First-principles data

formula & space group & system & theory & remark & result \\
\hline
tetragonal barium lanthanum oxide Ba4LaO5 & I4 & - & PBEsol & - & density of states within about 0.4 eV of the Fermi level 0.206 states/eV per atom \\
MgLaCu2Si2 & C2/m & Pt substituting for Cu, 1 in 8 & optB88-vdW & - & density of states within about 0.4 eV of the Fermi level 0.356 states/eV per atom \\
rhombohedral strontium hafnium phosphide SrHfP2 & R3m & - & HISS & - & density of states within about 0.4 eV of the Fermi level 0.047 states/eV per atom \\
monoclinic La6Cu3Zn10In2Ga9 & P2 & widely separated impurity pair & HSEsol & doubtful: the average over energy may be far from the value at the Fermi level itself, and can even change the other way & density of states within about 0.4 eV of the Fermi level 0.316 states/eV per atom \\
tetragonal HfZrCN & P4mm & neutral N on the C site (next to 4 Hf and 2 Zr), 48 atoms per supercell & HSE06 & - & density of states within about 0.4 eV of the Fermi level 0.199 states/eV per atom \\
tetragonal intermetallic Ta4W5 & I4/mmm & - & HSE06 & - & density of states within about 0.4 eV of the Fermi level 0.576 states/eV per atom \\
312 MAX phase Zr3C2Sn & - & Hf substitutional on Zr (3-fold site), site fraction 1/18 & optB88-vdW & - & density of states within about 0.4 eV of the Fermi level 0.275 states/eV per atom \\
Ti6O & C2/m & B substituting for O, 1 in 4 & OFR2 & - & density of states within about 0.4 eV of the Fermi level 0.895 states/eV per atom \\
trigonal LaGeI & P-3m1 & - & rVV10 & - & density of states within about 0.4 eV of the Fermi level 0.349 states/eV per atom \\
tetragonal diplatinum silicide & - & - & LDA & - & density of states within about 0.4 eV of the Fermi level 0.276 states/eV per atom \\
monoclinic La6P5S & C2/m & - & HSE06 & - & density of states within about 0.4 eV of the Fermi level 0.167 states/eV per atom \\
monoclinic intermetallic MgPtAu6 & C2/m & neutral Au on the Pt site, 32 atoms per supercell & HSE06 & - & density of states within about 0.4 eV of the Fermi level 0.256 states/eV per atom \\
monoclinic V6SiC3 & P21/m & In substitutional on Si, site fraction 1/4 & PBEsol & - & density of states within about 0.4 eV of the Fermi level 0.670 states/eV per atom \\
tetragonal intermetallic Ba2PdZn3Ga4 & P-4m2 & neutral Ba vacancy, 30 atoms per supercell & r²SCAN & - & density of states within about 0.4 eV of the Fermi level 0.421 states/eV per atom \\
SnPd7Te8 & P3m1 & close pair & HSEsol & - & density of states within about 0.4 eV of the Fermi level 0.439 states/eV per atom \\
monoclinic Ti2WCo3AlGe2 & Pm & - & optB88-vdW & - & density of states within about 0.4 eV of the Fermi level 0.847 states/eV per atom; spin polarisation near the Fermi level 0.01 %; largest spin moment on one atom 0.219 μB \\
orthorhombic lanthanum rhodium silver arsenide La2Rh4AgAs3 & C222 & Pt substitutional on Rh (site 2 of 3), site fraction 1/12 & v2-sregTM & - & density of states within about 0.4 eV of the Fermi level 0.591 states/eV per atom \\
monoclinic intermetallic BaAu12 & C2/m & neutral He interstitial, 26 atoms per supercell & OFR2 & - & density of states within about 0.4 eV of the Fermi level 0.240 states/eV per atom \\
monoclinic Sc6Ge2PTe3 & C2/m & neutral Sc vacancy (site 1 of 2), 36 atoms per supercell & r²SCAN & - & density of states within about 0.4 eV of the Fermi level 0.226 states/eV per atom \\
orthorhombic palladium platinum telluride Pd17PtTe12 & Amm2 & - & optB86b-vdW & - & density of states within about 0.4 eV of the Fermi level 0.555 states/eV per atom \\
trigonal scandium iridium antimonide Sc6IrSb2 & P31m & - & r²SCAN & - & density of states within about 0.4 eV of the Fermi level 1.014 states/eV per atom \\
tetragonal intermetallic Mg2Ag2In & P4/mbm & Zn substitutional on In, site fraction 1/6 & HSE06 & doubtful & density of states within about 0.4 eV of the Fermi level 0.227 states/eV per atom \\
Ti2InN MAX phase & - & Se substitutional on N, site fraction 1/8 & N12 & - & density of states within about 0.4 eV of the Fermi level 0.587 states/eV per atom \\
monoclinic intermetallic Cu2Ag3PdSn2 & Pm & - & GAM & - & density of states within about 0.4 eV of the Fermi level 0.316 states/eV per atom \\
CoNiAgAl3 & I4/mmm & - & HISS & - & density of states within about 0.4 eV of the Fermi level 0.338 states/eV per atom; energy of mixing from Co2AgAl3 and Ni2AgAl3 in the P4/mmm structure 60.82 meV/atom \\
MnP-type platinum silicide & - & Sn substitutional on Pt, site fraction 1/16 & PBEsol & - & density of states within about 0.4 eV of the Fermi level 0.296 states/eV per atom \\
tetragonal radium mercury arsenide Ra2HgAs2 & P4/mbm & - & HSE06 & - & density of states within about 0.4 eV of the Fermi level 0.296 states/eV per atom \\
Fe2TlSnO6 & R3 & Si substituting for Sn, 1 in 4 & MGGAC & doubtful: the cells may differ in a second way, such as a distortion that only some of them made, so their differences needn't come from the stated change & density of states within about 0.4 eV of the Fermi level 0.362 states/eV per atom; spin polarisation near the Fermi level -29.79 %; net spin moment of the cell 1.656 μB \\
trigonal vanadium tungsten molybdenum sulfide V2WMoS8 & P3m1 & neutral vanadium self-interstitial, 36 atoms per supercell & optB88-vdW & - & density of states within about 0.4 eV of the Fermi level 0.431 states/eV per atom; spin polarisation near the Fermi level -7.20 %; net spin moment of the cell 4.255 μB; largest spin moment on one atom 1.766 μB \\
hexagonal magnesium tantalum aluminum boride Mg2TaAlB8 & P6/mmm & - & vdW-DF-cx & - & density of states within about 0.4 eV of the Fermi level 0.154 states/eV per atom \\
tetragonal intermetallic Mn3Fe6PdNi2 & P4mm & Ge substitutional on Ni (next to 8 Fe and 4 Mn), site fraction 1/8 & PBEsol & doubtful & density of states within about 0.4 eV of the Fermi level 1.158 states/eV per atom \\
cubic intermetallic PuPt2 & Fd-3m & neutral Pt vacancy, 24 atoms per supercell & LDA & - & density of states within about 0.4 eV of the Fermi level 2.306 states/eV per atom; spin polarisation near the Fermi level 79.44 %; net spin moment of the cell 41.33 μB; largest spin moment on one atom 4.949 μB \\